* Al4AgCu3Co2 [Amm2]: r2SCAN meta-GGA (remark: doubtful: the cells may differ in a second way, such as a distortion that only some of them made, so their differences needn't come from the stated change) energy of mixing from CoCu2Al2 and CoAg2Al2 in the I4/mmm structure 23.91 meV/atom